DFT results

orthorhombic In2Ga4AlSb7 (Imm2), neutral In antisite on the Sb site (next to 1 Al and 3 Ga), 28-atom cell
functional: PBEsol
calculated E_LUMO − E_HOMO: 0.000 eV

RhCo (I41/amd), (100) surface, 7.2 Å film
functional: LDA
work function: 5.0 eV

tetragonal Cs2AgCuBr6(100) surface (I4/mmm), 3.7 Å film
functional: PBEsol
VBM depth below vacuum: 6.0 eV

Ruddlesden-Popper Ba2ZrO4 (I4/mmm), Na substituting for Ba, 1 in 10
functional: HSE06
remark: doubtful: it includes the strain energy of another functional's geometry
substitutional energy: 5.3 eV

IrGe4 (P3121), Fe substituting for Ir, 1 in 6
functional: r²SCAN
cell length a: 6.210 Å
lattice parameter c: 7.771 Å
average nearest-neighbor distance at the 8-coordinate dopant site: 2.454 Å
change in average atomic volume: -1.136 %

Li2PbF6 (P-31m), (11-20) surface, 10.1 Å film
functional: HSE06
VBM depth below vacuum: 9.1 eV

MoReSe4 (Pmmn), sheet, 4 layers
functional: rVV10
cleavage energy: 0.5 J/m²

triclinic MgGaAlSe2Te2 (P1), Se-site S (site 2 of 2), 10% S
functional: HSE06
calculated largest Eg near the Fermi energy: 2.575 eV
calculated E_LUMO − E_HOMO: 2.575 eV

TaNb2W2Mo (Amm2), (010) surface, 9.0 Å film
functional: r²SCAN+SOC
work function: 4.7 eV

tetragonal Mn2FeB2 (P4/mbm)
functional: PBEsol+SOC
DOS within ~0.2 eV of EF: 0.801 states/eV per atom
largest local magnetic moment (spin contribution): 1.571 μ_B
highest atom-resolved orbital moment mL in absolute value: 0.033 μ_B

CuNi5Te8 (I-4m2), neutral N interstitial, 28-atom cell, from the pure elements
functional: rMS-RPBEl
remark: doubtful: it includes the strain energy of another functional's geometry
formation energy: 3.0 eV

WSTe (Pmma), sheet, 3 layers
functional: HSE12
electron affinity: 3.6 eV

monoclinic SmMoO4Cl (C2/m)
functional: HSE06
calculated E_LUMO − E_HOMO: 3.229 eV
largest local magnetic moment (spin contribution): 4.892 μ_B

MAX-phase V2GaC
functional: SCAN+rVV10
DOS within ~0.4 eV of EF: 0.557 states/eV per atom

orthorhombic CuAgSn8 (C222)
functional: HSE06
average volume per atom: 25 Å^3/atom

hexagonal Hf5In(10-10) surface (P-62m), 4.7 Å film
functional: HSE06
work function: 3.5 eV